DFT results

Task: estimate the rev-vdW-DF2 result for the reaction CH3NH2* → CH3* + NH2* on Al-terminated Al3Ta(110).
Answer: length of the breaking C-N bond in the transition state 2.30 Å, ν‡ (magnitude of the imaginary frequency, fixed slab) 556 cm-1, net Bader charge of the adsorbate at the transition state -0.62 e and zero-point energy correction to the forward activation energy -0.21 eV

Task: estimate the DFT (LDA) result for the tetragonal (P42/nmc) phase of Hf<sub>0.5</sub>Zr<sub>0.5</sub>O<sub>2</sub> doped with Ga on 6.25% of cation sites, with 1.56% of the O sites vacant for charge compensation (no applied stress, one SQS realization with cell contents Hf<sub>15</sub>Zr<sub>15</sub>Ga<sub>2</sub>O<sub>63</sub>) (remark: not checked against measurements).
Answer: smallest of the three pseudocubic lattice parameters 5.008 Å, second-longest pseudocubic lattice parameter 5.011 Å and longest pseudocubic axis 5.095 Å

Task: estimate the optB88-vdW//rev-vdW-DF2 result for Ir(CH<sub>2</sub>CHCH<sub>2</sub>)<sub>2</sub>(CH<sub>2</sub>CCH<sub>2</sub>) on the (211) surface of iridium (remark: the same calculation in rev-vdW-DF2 missed its lab check).
Answer: E<sub>f</sub> [reference phases: Ir(s), CH<sub>4</sub>(g), H<sub>2</sub>(g)] 5.27 eV

Task: estimate the ωB97M-V/SMD//B3LYP-D4 result for native-oxide Si-H bond rupture by HCl in aqueous media (Si(OSiH<sub>3</sub>)<sub>3</sub>-H cluster model of the oxide on silicon) (3 more waters included explicitly, 1 mol dm⁻³ etchant with its components already associated, proceeds directly with no adduct) (remark: this method missed its lab check).
Answer: ΔG‡(25 °C, largest rise from reactants or any earlier minimum) 132.7 kJ/mol and log10 of the per-bond transition state theory rate in s⁻¹ at 25 °C with 1 M preformed etchant complex -10.5

Q: What does HSE06 ΔSCF on r2SCAN geometries give for an In atom (neighbours O at 2.05, 2.09, 2.12, 2.20 and 2.22 Å; nearest metal Ga at 3.10 Å) in amorphous In-Ga oxide (In:Ga = 2:1) (defect-free, quenched sample 2) (remark: not checked against measurements; a learned potential made the glass)?
A: The XPS chemical shift ΔE<sub>b</sub> of the In 3d level relative to its mean in the defect-free film is -0.01 eV.

Q: What does HISS give for an O vacancy in amorphous In-Ga-Zn oxide (In:Ga:Zn = 5:1:3) (remark: a learned potential made the glass; not checked against measurements; some of its traps are shallow in r2SCAN, and may ionise in a larger cell)?
A: The standard deviation across samples of the thermodynamic (+2/0) transition level, each charge state at its most stable site is 0.15 eV.

Q: What does ωB97M(2) with measured sublimation enthalpies give for the reaction Ru(CH2CHCH2)2(cod)(g) + 9 H2(g) → Ru(s) + 4 C2H4(g) + 6 CH4(g) (cod: 1,5-cyclooctadiene) (remark: the same calculation in ωB97M-V missed its lab check)?
A: The reaction enthalpy ΔH at T = 298 K is -4.44 eV.

Task: estimate the rev-vdW-DF2 result for one hafnium atom incorporated in delta-phase Ni<sub>2</sub>Si at the nickel lattice site 0.7 Å below the (100) surface terminated by nickel (unit cell with b < a < c) (remark: this method missed its lab check on pure metals; reference state: a whole plane shifted sideways, so it may depend on the slab's size).
Answer: energy of segregation from the corresponding site 3.8 Å deep to this site (negative if favorable) -0.35 eV

Task: estimate the DFT-r2SCAN result for a zirconium interstitial in m-zirconium(IV) oxide (defect charge of 0) (remark: such values missed their lab check).
Answer: initial-state O 1s core-level binding energy shift relative to the pristine crystal for an atom 2.1 Å from the defect center 0.33 eV, initial-state ΔE<sub>B</sub>(O 1s), defective minus perfect crystal, for a single atom 2.2 Å from the defect centre (lower signed value of 2 site types there) 0.18 eV, O 1s BE shift vs. defect-free bulk in the initial-state approximation (single atom 2.2 Å from the defect centre, higher-valued of 2 environments at this distance) 0.34 eV, initial-state ΔE<sub>B</sub>(O 1s), defective minus perfect crystal, for a single atom 2.3 Å from the defect centre (lower signed value of 2 site types there) -0.07 eV, O 1s BE shift vs. defect-free bulk in the initial-state approximation (single atom 2.3 Å from the defect centre, higher-valued of 2 environments at this distance) 0.34 eV and initial-state ΔE<sub>B</sub>(O 1s), defective minus perfect crystal, for a single atom 2.4 Å from the defect centre (lower signed value of 2 site types there) 0.25 eV

Q: What does r2SCAN+rVV10 with HSE06 band edges give for a substitutional carbon impurity at the molybdenum site in 3R-moly disulfide (R3m, rhombohedral)?
A: The zero-phonon transition energy for electron capture by the q = 0 defect is 0.87 eV, the Franck-Condon shift d<sub>FC</sub> for capture of an electron by a center of charge 0 is 0.07 eV and the emission FWHM at 300 K for electron capture in charge state 0 is 0.15 eV.

Q: What does scalar-relativistic r2SCAN give for the silicon–chlorine neutral-atom pair in isolation (lowest electronic state found, positive when Cl carries the partial positive charge)?
A: The dipole moment at R = 0.4 Å is -0.51 D, the dipole moment at R = 0.45 Å is -0.62 D, the dipole moment at R = 0.5 Å is -0.65 D, the dipole moment at R = 0.6 Å is 1.05 D, the dipole moment at R = 0.7 Å is 1.43 D and the dipole moment at R = 0.8 Å is 1.65 D.

Task: estimate the HSE06 on r2SCAN+rVV10 geometries result for Al in place of Zr paired with a vacancy of O at the 180° domain wall on (100) in polar orthorhombic (Pca21) ZrO2 (with the tetragonal pattern reversed and the polar layers in register, charge +1, defect at (0, 0, 0) and (-0.25, -0.25, 0.25) of the non-polar parent's cell, 3-fold O site, one defect per 51 Å² of wall) (remark: not checked against measurements; uncorrected for its images' field, which can attract the wall).
Answer: magnitude of the energy change of the defect from one domain to the other 0.013 eV

Q: What does PBE0-D3(BJ)//ωB97X-D3(BJ) give for the process e⁻ + TiCl(NH<sub>2</sub>)<sub>2</sub> → TiCl(NH<sub>2</sub>)⁻ + NH<sub>2</sub> (DEA, gas phase) (remark: not checked against measurements)?
A: The 0 K thermochemical threshold energy is 3.26 eV.

Task: estimate the transition-state theory with Eckart tunneling on ωB97M-V//ωB97X-D3(BJ) result for the bimolecular oxidative-addition reaction between RuCl₂(CO)₂(g) and Si₂H₆(g) producing Ru(SiH₃)₂Cl₂(CO)₂(g) (remark: this method missed its lab check on rates; needs a change of spin, so may be far slower; may be far slower at low pressure; a path in another spin may be far faster).
Answer: log10 of the HPL rate coefficient (cm³ molecule⁻¹ s⁻¹) on the triplet PES at 100 °C -21.3, log10 of the HPL rate coefficient (cm³ molecule⁻¹ s⁻¹) on the triplet PES at 200 °C -19.7, log10 of the HPL rate coefficient (cm³ molecule⁻¹ s⁻¹) on the triplet PES at 300 °C -18.7 and log10 of the HPL rate coefficient (cm³ molecule⁻¹ s⁻¹) on the triplet PES at 400 °C -18.0

Q: What does RPBE ΔSCF on r2SCAN+rVV10 geometries give for an O atom (in C2CoNO3; bonded to C, and to Ru of the surface) of reacted Co(CO)3(NO) (split into C2CoNO3 (on Al and Ru) and CO (on Ru)) on pristine RuAl(110) (surface coverage 1.00 nm⁻²) (remark: not checked against measurements; other products may be lower)?
A: The chemical shift of the oxygen 1s binding energy relative to oxygen bonded to carbon in Co(CO)<sub>3</sub>(NO) vapour, corrected by adding the work function of the adsorbate-free surface is -4.38 eV.

Task: estimate the B2GP-PLYP-D3(BJ)//ωB97X-D3(BJ) result for the gas-phase electron-impact dissociative ionization e + C<sub>2</sub>H<sub>5</sub>Cl → C<sub>2</sub>H<sub>5</sub>⁺ + Cl + 2e (parent molecule: chloroethane) (remark: this method's mean absolute error is over its lab check's limit).
Answer: 0 K thermochemical threshold energy 11.57 eV

Task: estimate the r2SCAN+rVV10 result for rutile TiO2 with 1 Sn for Ti in 8 formula units ((101) film clamped to the lattice of SnO2, space group P1) (remark: not checked against measurements; for one orientation of the dopants).
Answer: strain energy referenced to the fully relaxed, stress-free cell 84.3 meV per formula unit, average in-plane stress (tensile positive) 9.8 GPa, in-plane film strain due to the basal lattice mismatch (positive if tensile) 2.98 % and imposed in-plane lattice strain via the c-axis length (+ = tensile) 7.32 %

Q: What does r2SCAN+rVV10//rev-vdW-DF2 give for the formation of Al(CH<sub>3</sub>CH(CH<sub>2</sub>)CH<sub>3</sub>)2* and acac* from (acac)Al(CH<sub>3</sub>CH(CH<sub>2</sub>)CH<sub>3</sub>)2* on CoAl(110) terminated by both Al and Co atoms (acac: acetylacetonate) (remark: this method puts whole depositions too far uphill; the slab's lower magnetic state isn't used)?
A: The energy of reaction with all species adsorbed separately is 0.02 eV.

Task: estimate the LAK with a full core hole on r2SCAN geometries result for an O atom (neighbours Ga at 1.82 Å (which has 4 O), In at 2.10 Å (5 O), In at 2.13 Å (6 O)) in amorphous InGaZnO4 of low density (4.75 g/cm³) (defect-free, quenched sample 2, 1 eV broadening, energy scale calibrated to ZnO's measured peak) (remark: not checked against measurements; a learned potential made the glass).
Answer: absolute height of the 1st of 3 peaks in the oxygen K-edge absorption spectrum 0.85 Mb, cross section at the 2nd of 3 maxima in the O K-edge NEXAFS 0.85 Mb and O K-edge XAS peak height (absolute cross section, 3rd of 3 peaks) 0.44 Mb

Q: What does HISS give for F on O's site in amorphous In-Ga-Zn oxide (In:Ga:Zn = 4:1:1) (at an O site originally bonded to In at 2.07 Å, In at 2.10 Å, In at 2.23 Å, Fermi level at the conduction band minimum, against ½F2 and ½O2) (remark: a learned potential made the glass; not checked against measurements; one site in one model)?
A: The formation energy at charge +1 is -1.42 eV.

Q: What does B2GP-PLYP-D3(BJ)//ωB97X-D3(BJ) give for gaseous RuI2(CO) (name: carbonyldiiodoruthenium) (remark: the singlet is spin-contaminated, so the true gap may differ much)?
A: The E(singlet) − E(triplet) is 0.17 eV.

Q: What does r2SCAN+rVV10 on rev-vdW-DF2 geometries give for an ordered monolayer of the silanetriol C4H12O3Si (O-H* + R-Si(OH)3 → O-Si(OH)2R* + H2O, R = butyl) on β-Si3N4(0001) with 6.0 OH and 6.0 NH per nm² (remark: not checked against measurements; the silanes aren't cross-linked; a small difference, which magnifies errors)?
A: The reaction energy ΔE<sub>r</sub> per molecule inserted into the monolayer (from 2.00 to 4.00 molecules/nm², negative if downhill) is -0.7 eV.

Task: estimate the DFT-HSE06 result for rhenium on a lattice site in C (carbon) (Fd-3m, cubic) (most favourable atomic arrangement for each defect charge).
Answer: variation in defect formation energy with Fermi level at the top of the valence band, charge state -1, isotropic volume change of -1.5% 649 meV, variation in defect formation energy with Fermi level at the top of the valence band, charge state -1, isotropic volume change of +1.5% -633 meV, formation energy relative to the unstrained crystal at -2% biaxial strain in the (001) plane, most stable orientation, defect charge -1, Fermi energy at the valence band edge 1395 meV, formation energy relative to the unstrained crystal at +2% biaxial strain in the (001) plane, most stable orientation, defect charge -1, Fermi energy at the valence band edge -1721 meV, strain-induced shift in formation energy for the lowest-energy defect orientation, uniaxial stress along [110], -1% strain, q = -1, E<sub>F</sub> = E<sub>VBM</sub> 322 meV and strain-induced shift in formation energy for the lowest-energy defect orientation, uniaxial stress along [110], +1% strain, q = -1, E<sub>F</sub> = E<sub>VBM</sub> -432 meV

Q: What does DFT (LDA) give for a rutile TiO<sub>2</sub> supercell (8 formula units) containing 2 interstitial Li plus 2 La substituting for Ti (lowest arrangement found, stress-free, space group Ima2, the ideal rutile cell's axes a ≤ b, single domain at 0 K and fixed strain) (remark: the same calculation in r2SCAN+rVV10 missed its lab check; the cell is polar, so this may be a frozen ferroelectric's response; undoped rutile TiO2 comes out much too soft)?
A: The orientationally averaged static dielectric constant is 32.1, the static dielectric constant along a is 37.7, the static κ along the b axis is 37.7 and the static permittivity parallel to the c axis is 20.8.

Task: estimate the DFT-r2SCAN result for an In atom (bonded to 6 O; 2.71 Å from the defect) at interstitial H (charge +1; as a hydroxyl; nearest metals In at 2.5 Å, In at 2.6 Å, In at 2.7 Å, In at 2.9 Å and In at 3.1 Å) in a-In–Ga–Zn–O with cation ratio In:Ga:Zn = 10:1:1 (remark: such values missed their lab check, which had only other elements; a learned potential made the glass; includes a lasting rearrangement of the glass).
Answer: C_Q(¹¹⁵In) -324 MHz and EFG tensor asymmetry 0.85

Task: estimate the r2SCAN+rVV10 result for a short-circuited MoSi<sub>2</sub>(110)/wurtzite AlN(0001)/MoSi<sub>2</sub>(110) capacitor (8 cation planes thick, tetragonal MoSi2 strained to fit the film, abrupt single-domain model, at the interface that the polarization points toward) (remark: not checked against measurements; an electrode reconstructed).
Answer: film–electrode spacing, measured from the outermost cations to the first electrode plane 2.49 Å, Δz<sub>buckling</sub> (first electrode layer) 0.32 Å, Bader charge per unit area of the electrode half nearer the interface -5.01 e/nm², average net charge on the film's outermost nitrogen atoms from Bader analysis -2.39 e and Δz<sub>max</sub> of the film's N beyond its outermost cations -0.57 Å

Task: estimate the r2SCAN+rVV10 result for wurtzite-structure AlN with 8.33% of its cation sites occupied by B (Al<sub>44</sub>B<sub>4</sub>N<sub>48</sub> SQS (one configuration), (0001) film strained biaxially by +2%, homogeneous +P to -P or reverse switching through the layered hexagonal structure).
Answer: P<sub>sp</sub> (half the switching charge along c) 129.7 μC cm⁻², mean anion displacement relative to the cations 1.098 Å and path-averaged effective charge of an anion -3.02 e

Q: What does r2SCAN on r2SCAN+rVV10 geometries give for a Rh atom (bonded to 6 O) of gaseous tris(acetylacetonato)rhodium (Rh(acac)3) (isolated molecule)?
A: The initial-state Bader charge of Rh (no core hole) is 1.43 e and the atoms-in-molecules (AIM) charge on Rh with the core vacancy present and its charge counted is 1.26 e.

Task: estimate the HSE06 on r2SCAN geometries result for 1/6[11-2](111) slip in AlSb (aluminium antimonide) (F-43m, cubic) (glide set, on the plane adjacent to a pre-existing intrinsic stacking fault, as in twinning) (remark: not checked against measurements).
Answer: unstable SFE with respect to the perfect crystal, out-of-plane relaxation only 1155 mJ/m² and generalised planar fault energy at full slip, measured from the fault-free crystal, with relaxation restricted to the normal direction 26.4 mJ/m²

Task: estimate the HSE06-D3(BJ)//r2SCAN+rVV10 result for the reaction SiCl2(g) + H* → SiHCl2* (insertion in a surface bond) at a surface Si atom on H-passivated Si<sub>0.5</sub>Ge<sub>0.5</sub>(001)-(2×1) strained to the Si lattice constant (−2.0%) (cell cross-section 2.36 nm² parallel to the surface) (remark: not checked against measurements; one random arrangement of the alloy).
Answer: adsorption energy of the reactant before it reacts (negative values mean binding) -0.95 eV and ΔE<sub>rxn</sub> from the separated reactants to the product -2.18 eV

Q: What does DFT (LDA) give for a 3-layer stack of α-In2Se3 (fourfold side down) in AbBcA BaAcB AbBcA stacking (registry given bottom first, anions in caps) (remark: not checked against measurements; rough, as the gap is nearly or fully closed)?
A: The mean electrostatic potential at the atomic positions in layer 2 referenced to that in layer 1 (bottom layer counted first) is -690.6 mV and the mean electrostatic potential at the atomic positions in layer 3 referenced to that in layer 2 (bottom layer counted first) is -653.5 mV.

Task: estimate the r2SCAN ΔSCF on r2SCAN+rVV10 geometries result for a C atom (in a molecule with no bond to the surface; bonded to 3 H and C; one of 2 alike) of intact adsorbed Ru(EtCp)2 on pristine NiAl(110) (surface coverage 1.08 nm⁻²) (remark: its lab check passed, but had no case like this; the hole is probably overscreened in this small cell).
Answer: binding energy of the C 1s photoemission line (zero at the Fermi level, calibrated using one measured line) 284.55 eV